Simulation summary

Q: What does HSE06 give for Cl substituting for Br (5-fold site) in K2NiBr5 (P4/mmm) (1 in 20) (remark: doubtful: the cells may differ in a second way, such as a distortion that only some of them made, so their differences needn't come from the stated change)?
A: The net μ_spin per cell is 4 μB and the maximum spin magnetic moment on a single atom is 1.515 μB.

Q: What does AM05 give for a Zn-for-Fe substitution in monoclinic SrLaFeSnO6 (Pc) (site fraction 1/4) (remark: not the ground state)?
A: The net μ_spin per cell is 14 μB and the maximum spin magnetic moment on a single atom is 3.708 μB.

Task: estimate the LDA result for a neutral P-site vacancy (site 4 of 4) in rhombohedral InAl2P3 (R3) (48-atom host supercell).
Answer: net μ_spin per cell 1 μB and maximum spin magnetic moment on a single atom 0.187 μB

Task: estimate the PBEsol result for a neutral O-site vacancy (3-fold site) in orthorhombic NiSeO3 (Pnma) (40-atom host supercell) (remark: not the ground state; doubtful: the moment doesn't fit the electron count, so bands are partly filled on this k-mesh).
Answer: net μ_spin per cell 15.58 μB and maximum spin magnetic moment on a single atom 1.576 μB

Q: What does r²SCAN+D3(BJ) give for an As-for-C substitution (2-fold site) in rhombohedral K3CuC4N4 (R3c) (site fraction 1/8)?
A: The net μ_spin per cell is 1 μB and the maximum spin magnetic moment on a single atom is 0.343 μB.

Task: estimate the SCAN+rVV10 result for a Mo-for-Si substitution in Zn2SiO4 phase II (site fraction 1/6).
Answer: net μ_spin per cell 2.005 μB and maximum spin magnetic moment on a single atom 1.563 μB

Task: estimate the HSE06 result for a neutral N interstitial in TaMnNi14 (P4/mmm) (32-atom cell).
Answer: net μ_spin per cell 21.55 μB and maximum spin magnetic moment on a single atom 3.904 μB

Q: What does r2SCAN give for Sn substituting for Bi (6-fold site) in MnBi2Te4 (P-1) (1 in 8) (remark: not the ground state)?
A: The net μ_spin per cell is 19 μB and the maximum spin magnetic moment on a single atom is 4.523 μB.

Task: estimate the GAM result for Fe substituting for Mn in a sheet of Mn2NiO8 (1 in 6).
Answer: net μ_spin per cell 6.999 μB and maximum spin magnetic moment on a single atom 1.298 μB

Task: estimate the BLYP result for Sn substituting for P (next to 2 Al and 2 B) in Al3BP3As (Pmm2) (1 in 12) (remark: doubtful: the moment doesn't fit the electron count, so bands are partly filled on this k-mesh).
Answer: net μ_spin per cell 0.754 μB and maximum spin magnetic moment on a single atom 0.176 μB

Q: What does HSE06 give for a neutral Na vacancy (site 2 of 2) in Na2BiInSe4 (P2/m) (32-atom cell) (remark: doubtful)?
A: The net μ_spin per cell is 0.249 μB and the maximum spin magnetic moment on a single atom is 0.017 μB.

Q: What does r2SCAN give for a neutral Mg-site vacancy in rhombohedral BaMgS2O8 (R-3) (48-atom host supercell)?
A: The net μ_spin per cell is 2 μB and the maximum spin magnetic moment on a single atom is 0.104 μB.

Task: estimate the SCAN+rVV10 result for the neutral Cu interstitial in monoclinic CaMgF4 (C2/c) (24-atom host supercell).
Answer: net μ_spin per cell 1 μB and maximum spin magnetic moment on a single atom 0.295 μB

Q: What does r²SCAN+rVV10 give for a neutral Se interstitial in Cu6MnWSe8 (P-4m2) (32-atom cell)?
A: The net μ_spin per cell is 6 μB and the maximum spin magnetic moment on a single atom is 3.854 μB.

Q: What does PBEsol give for a neutral Cl interstitial in Na2ScTlCl6 (R3) (40-atom cell)?
A: The net μ_spin per cell is 1 μB and the maximum spin magnetic moment on a single atom is 0.241 μB.

Q: What does r2SCAN give for a neutral I-on-Te antisite in K2TeBr4I2 (I4/m) (36-atom cell)?
A: The net μ_spin per cell is 1.001 μB and the maximum spin magnetic moment on a single atom is 0.228 μB.